Crystal & Space group & System & Functional & Remark & Result \\
\hline
unmodified α-MoO$_{3}$(010) surface & - & ligand transfer O* + SF4 → O-SF3* + F*, which hands F to a top Mo atom (originally bonded to 6 O), in-plane supercell area: 1.29 nm2 & transition-state theory on ωB97M-V//r2SCAN+rVV10 & not checked against measurements; a lower path may exist; the slab may be too thin & log10 of the rate per vacant site in s⁻¹ for barrier crossing from the gas phase, 1 Torr and 150 °C -7.7; log10 of the rate per vacant site in s⁻¹ for barrier crossing from the gas phase, 1 Torr and 250 °C -6.1; log10 of the rate per vacant site in s⁻¹ for barrier crossing from the gas phase, 1 Torr and 350 °C -5.0; log10(k/s⁻¹) from the adsorbed state at 150 °C 0.0; log10(k/s⁻¹) from the adsorbed state at 250 °C 2.1; log10(k/s⁻¹) from the adsorbed state at 350 °C 3.6 \\
deprotonation of [Zr(HPO$_{4}$)(OH)$_{2}$(H$_{2}$O)$_{3}$] to [Zr(HPO$_{4}$)(OH)$_{3}$(H$_{2}$O)$_{2}$]⁻ and H⁺ in aqueous solution & - & ligand, in any protonation state: phosphate & ωB97M-V/SMD//B3LYP-D4 with 12 explicit outer waters plus a DLPNO-CCSD(T) correction found without them & the same calculation in ωB97M-V/SMD missed its lab check; the method's mean absolute error on like measurements is 1.9 log units & −log K$_{a}$ at 25 °C 6.4 \\
gas-phase dissociative attachment (e + Ti(SH)$_{2}$ → SH⁻ + Ti(SH)) & - & - & CCSD(T)//ωB97X-D3(BJ) & not checked against measurements & E$_{th}$ (thermochemical, 0 K) 1.63 eV \\
reaction of SiCl$_{4}$ with Si$_{2}$H$_{6}$ to form SiH$_{3}$SiCl$_{3}$ and SiH$_{3}$Cl in the gas phase & - & - & PW6B95-D3(BJ)//ωB97X-D3(BJ) & not checked against measurements & H(TS) − H(separated reactants) at 298 K on the singlet (S = 0) surface 238.4 kJ/mol \\
gas-phase dissociation InMe2(CF3)⁺ → InMe2⁺ + CF3 & - & - & ωB97M-V//ωB97X-D3(BJ) & not checked against measurements & ΔE of dissociation at 0 K 0.18 eV \\
the reaction CH3C(O)CHC(CH2)O* → CH3CCHC(CH2)O* + O* on Co/Si-terminated CoSi(100) & - & - & r2SCAN+rVV10//rev-vdW-DF2 & not checked against measurements; the slab's lower magnetic state isn't used & energy of reaction with all species adsorbed separately 0.09 eV \\
reactant complex of the gas-phase oxidative addition Rh(C2H4)Cp + SiH2Cl2 → RhH(SiHCl2)(C2H4)Cp & - & singlet state & ωB97M-V//ωB97X-D3(BJ) & not checked against measurements & H − H(separated reactants) at 298 K -64.2 kJ/mol \\
the reaction Al(CH3)I* → AlI* + CH3* on Mo(111) & - & - & harmonic transition-state theory on rev-vdW-DF2 & this method missed its lab check on barriers & log10 of the forward rate constant in s⁻¹ at 200 °C 9.6; log10 of the forward rate constant in s⁻¹ at 300 °C 10.3; log10 of the forward rate constant in s⁻¹ at 400 °C 10.7; log10 of the reverse reaction rate per site in s⁻¹ at unit coverages and 300 °C 9.4 \\
gas-phase reaction GeH3(SiH3) → GeH2(SiH3) + H & - & - & a collision-limit estimate on ωB97M(2)//PBE0-D3(BJ) & not checked against measurements & upper-bound log10 k(p→∞) at 200 °C, with k in s⁻¹ -20.8; upper-bound log10 k(p→∞) at 300 °C, with k in s⁻¹ -14.1; upper-bound log10 k(p→∞) at 400 °C, with k in s⁻¹ -9.5 \\
gaseous VO(OMe)2 & - & name: dimethoxooxovanadium & CCSD(T)//ωB97X-D3(BJ) & not checked against measurements; a large triples correction & vertical ionization energy 8.11 eV; first adiabatic ionization energy 7.87 eV; negative-ion vertical detachment energy 1.53 eV \\
gas-phase reaction Os(CO)3 → Os(CO)2 + CO & - & - & PBE0-D3(BJ) & this method missed its lab check; spin-orbit coupling is treated only roughly; a ground state's spin is unsure & BDE at 298 K 228.2 kJ/mol; entropy of reaction, ΔS$_{rxn}$ (T = 298 K, P = 1 bar) 130 J/(mol K) \\
O vacancy in amorphous In–Ga–Zn–O with a cation ratio In:Ga:Zn of 2:1:1 & - & number of atoms: 171, sample index: 8 & HISS + transition-state theory with r2SCAN prefactors & a learned potential made the glass; not checked against measurements & log D (base 10, D in cm²/s) for the +2 charge state at 100 °C -23.6; log D (base 10, D in cm²/s) for the +2 charge state at 200 °C -19.0; log D (base 10, D in cm²/s) for the +2 charge state at 300 °C -16.1; log D (base 10, D in cm²/s) for the +2 charge state at 400 °C -14.0 \\
bare TiN (100) substrate & - & N atom (bonded to N and O, and to Ti of the surface) of intact adsorbed N2O, at a coverage of 0.86/nm² & RPBE ΔSCF on r2SCAN+rVV10 geometries & its lab check passed, but had no case like this; at best metastable, as a reacted form is lower & N 1s XPS peak position on a Fermi-referenced binding-energy scale calibrated with one measured line 401.04 eV; ΔE$_{B}$(N 1s) relative to the substrate line 3.83 eV \\
B1 N1 & F-43m, cubic & 1/2[1-10](111) slip, shuffle-type slip, 10×10²⁰ h⁺/cm³ of free carriers & PBEsol on r2SCAN geometries & not checked against measurements & γ$_{usf}$ with in-plane atomic positions held fixed and relaxation along the plane normal 6885 mJ/m² \\
InGaZnO4 & P2/m & Sn on Ga's site next to interstitial H, with its cations ordered, net spin 1 μB at charge +1 and 0 μB at charge 0, in a metastable form at charge 0 & HISS & one charge is never the lowest (negative U); the pair isn't bound at some charges; from an extrapolated curve; such values missed their lab check & lattice relaxation energy in charge state 0, starting from the relaxed structure of charge state +1 1.37 eV \\
AlClF* dissociation to AlF* + Cl* on the IrAl(110) surface exposing both Al and Ir & - & - & harmonic transition-state theory on optB88-vdW//rev-vdW-DF2 & the same calculation in rev-vdW-DF2 missed its lab check on barriers & log10 of the forward rate constant in s⁻¹ at 200 °C 7.8; log10 of the forward rate constant in s⁻¹ at 300 °C 8.6; log10 of the forward rate constant in s⁻¹ at 400 °C 9.3; log10 of the reverse reaction rate per site in s⁻¹ at unit coverages and 300 °C 11.3 \\
Si–Si cleavage through HF-assisted water attack on Si(OH)$_{3}$-SiH$_{3}$ (a molecular model of silicon) in aqueous solution & - & plus 3 explicit H2O, etchant conc. 1 M, proceeding associatively & LC-ωPBE-D3(BJ)/SMD//B3LYP-D4 & this method missed its lab check & activation free energy at 25 °C (largest rise from the reactants or any earlier minimum) 120.0 kJ/mol; lg(k/s⁻¹) per bond from Eyring theory at 25 °C and c(etchant) = 1 mol/L -8.2 \\
the second transition state in the aqueous cleavage of the Si-O bond of Si(OH)3-OSiH3 (a cluster model of SiO2) by water (helped by acetic acid) & - & 3 further explicit waters, etchant at 1 mol/L, associative path; at this point: H transfer & B3LYP-D4/C-PCM & - & d(Si–O) for the bond to the leaving group 1.749 angstrom; imaginary-mode frequency ν$_{i}$ (magnitude) 693 cm⁻¹ \\
H out-diffusion at the Al/Ni-terminated NiAl(110) surface & - & the most weakly bound atom of an adsorbed layer of 10.0 H atoms/nm² (7 per cell), with the others left on the surface, from its most stable site up to 2.15 Å deep to that on the surface, no tunneling & r2SCAN+rVV10 + harmonic transition-state theory on rescaled rev-vdW-DF2 geometries and vibrations & not checked against measurements & base-10 logarithm of the rate constant in s⁻¹ at 200 °C 7.7; base-10 logarithm of the rate constant in s⁻¹ at 300 °C 8.6; base-10 logarithm of the rate constant in s⁻¹ at 400 °C 9.3 \\
isolated neutral Ar–Ba atom pair & - & energetically lowest electronic state obtained & scalar-relativistic r2SCAN & - & ε$_{HOMO}$(R = 1.2 Å) -2.46 eV; ε$_{HOMO}$(R = 1.3 Å) -2.22 eV; ε$_{HOMO}$(R = 1.4 Å) -2.54 eV; ε$_{HOMO}$(R = 1.5 Å) -2.11 eV; ε$_{HOMO}$(R = 1.6 Å) -2.85 eV; ε$_{HOMO}$(R = 1.8 Å) -2.85 eV \\
amorphous SiO2 with 4.1 OH per nm² & - & reaction OH* + AcOH → OAc* + H2O (AcOH = acetic acid), 1.45 nm² cell & ωB97M-V//r2SCAN+rVV10 with a CCSD(T) cluster correction & r2SCAN+rVV10 missed its lab check on barriers; one patch of a glass that a learned potential made; the slab has a lower form & TS energy relative to separated reactants 0.18 eV \\
organosilicate glass (SiCOH) with CH3/Si = 2/3 (Si$_{27}$C$_{18}$O$_{45}$H$_{54}$ model) & - & reaction Si-CH3 + HF → Si-F + CH4 of one molecule with one Si-CH3 bond, avg. over 3 typical bond sites & rev-vdW-DF2 on r2SCAN+rVV10 geometries & the same calculation in r2SCAN+rVV10 missed its lab check on reaction energies; the glass is a bond-switching model & ΔE$_{rxn}$ (vs. free molecule + empty glass, by-product removed to the gas phase, negative = favourable) -1.40 eV \\
N4 Si3 & - & knocked-on nitrogen atom, prototype: β-Si$_{3}$N$_{4}$, PKA site: on 3-fold axis, CN = 3 (Si), cell: 182 atoms, T = 0 K, PKA direction: [0.03 -0.27 0.24 1], angle to PKA→bonded neighbor vector: 41°, impact parameter b = 0.9 Å for N 2.7 Å ahead, E$_{PKA}$ = 17.2 eV, one trajectory & r2SCAN molecular dynamics & - & recoil atom displacement after 27.54 fs 1.81 angstrom; recoil atom displacement after 38.78 fs 2.07 angstrom; recoil atom displacement after 59.83 fs 2.14 angstrom; recoil atom displacement after 87.72 fs 1.96 angstrom; recoil atom displacement after 129.83 fs 1.82 angstrom; recoil atom displacement after 195.26 fs 2.24 angstrom \\
reaction Al(N(CH3)2)(Cp)* → Al(N(CH3)2)* + (Cp)* on Al-terminated θ-CuAl2(001) & - & - & rev-vdW-DF2 & - & aluminum-carbon distance in the activated complex (bond being broken) 2.63 angstrom; transition-state imaginary-mode wavenumber with immobile slab atoms, sign dropped 24 cm⁻¹; Bader charge on the adsorbate in the transition state (net) -0.71 e; ZPE(TS) − ZPE(reactant state) -0.03 eV \\